We ran r2SCAN on a Se dopant on an As site (Se_As) in cubic aluminium arsenide (in the q = +1 charge state) and found that its displacement of Se from the lattice site is 0.00 Å.

When a Se dopant on a C site (Se_C) in 3C-carborundum (in the q = +2 charge state) is calculated with r2SCAN, the displacement of Se from the lattice site is 0.00 Å.

When Se on As's site in zinc-blende InAs in F-43m (charge +1) is calculated with r2SCAN, the displacement of Se from the lattice site is 0.00 Å.